GGA-PBEsol run on La5Ni2Sb (space group Fmmm, orthorhombic), Sn replacing Sb, 1 in 4 finished: substitution energy = 0.6 eV
HSE run on In3PAsSb (space group Pm), Te substituting for As (site 1 of 2), 1 in 4 (remark: doubtful: it includes the strain energy of another functional's geometry) finished: substitution energy = 0.6 eV
r²SCAN+SOC run on TiNb3C2N2 (space group I4/mmm), Hf substituting for Nb (next to 2 C and 4 N), 1 in 12 (remark: doubtful: it includes the strain energy of another functional's geometry) finished: substitution energy = -1.4 eV
MACE-MPA-0 (machine-learned potential) run on CuMn2Ge2 (space group P2/c, monoclinic), Ga replacing Ge (6-fold site), 1 in 12 finished: substitution energy = 0.0 eV
BLYP run on AgHg2InTe4 (space group I-42m, tetragonal), Bi replacing Te, 1 in 16 (remark: doubtful: it includes the strain energy of another functional's geometry) finished: substitution energy = 1.0 eV
MACE-MPA-0 (machine-learned potential) run on ZrTiSe4 (space group P2/m, monoclinic), W replacing Ti, 1 in 4 (remark: doubtful: it includes the strain energy of another functional's geometry) finished: substitution energy = 2.6 eV
PET-OMat-S (machine-learned potential) run on Co2As (space group P-62m, hexagonal), Si replacing As (site 1 of 2), 1 in 9 finished: substitution energy = -0.9 eV
AM05 run on Ag4TeO4S (space group P213, cubic), Pb replacing Ag (3-fold site), 1 in 16 (remark: doubtful: it includes the strain energy of another functional's geometry) finished: substitution energy = -0.3 eV
SOGGA run on FeRh3Al2 (space group P4/mmm, tetragonal), Ni replacing Fe, 1 in 4 (remark: doubtful: it includes the strain energy of another functional's geometry) finished: substitution energy = 0.1 eV
r²SCAN run on omega-Ti, substitutional Zr (14-fold site), 1 in 36 finished: substitution energy = 0.3 eV
GGA-PBEsol run on Ti2InN (space group P63/mmc, hexagonal), Pd replacing Ti, 1 in 16 finished: substitution energy = 2.3 eV
GGA-PBEsol run on ScInSe2 (space group R3m), Br substituting for Se (site 2 of 2), 1 in 14 finished: substitution energy = -0.1 eV
GGA-PBEsol run on Ba4PdAg3 (space group Pmm2, orthorhombic), Pt replacing Pd, 1 in 4 finished: substitution energy = -0.4 eV
GGA-PBEsol run on YIrAl4Si2 (space group P4/mmm), Ge substituting for Al, 1 in 16 finished: substitution energy = 0.8 eV
HSE run on MoRu4Al3 (space group I4/mmm, tetragonal), Ir replacing Ru, 1 in 16 finished: substitution energy = -0.7 eV
GGA-PBEsol run on CoNi2Cu (space group P4/mmm, tetragonal), Pd replacing Cu, 1 in 8 finished: substitution energy = 0.1 eV
PET-OMat-S (machine-learned potential) run on BiAlO3 (space group P4mm, tetragonal), Sb replacing Bi, 1 in 8 finished: substitution energy = 0.1 eV
GGA-PBEsol run on ThPdPb (space group F-43m), Co substituting for Pd, 1 in 8 finished: substitution energy = 1.4 eV
HSE run on ScRh3Si7 (space group R-3c, rhombohedral), Pb replacing Si (9-fold site), 1 in 28 finished: substitution energy = 2.7 eV
PET-OMAD-S (machine-learned potential) run on Ba5Bi3 (space group P63/mcm, hexagonal), K replacing Ba (14-fold site), 1 in 20 finished: substitution energy = 0.1 eV
GGA-PBEsol run on güggenite (MgCu2O3), Al replacing Mg, 1 in 8 finished: substitution energy = -1.0 eV
r²SCAN run on WMoSeTe3 (space group P3m1, trigonal), Bi replacing Mo (site 1 of 2), 1 in 6 (remark: doubtful: it includes the strain energy of another functional's geometry) finished: substitution energy = 4.0 eV
r²SCAN run on CuCo2Sn2 (space group P2/c), Pt substituting for Co (11-fold site), 1 in 12 finished: substitution energy = -0.8 eV
rev-vdW-DF2 run on V5S4 (space group I4/m, tetragonal), Sb replacing vanadium (12-fold site), 1 in 15 (remark: doubtful: it includes the strain energy of another functional's geometry) finished: substitution energy = 4.9 eV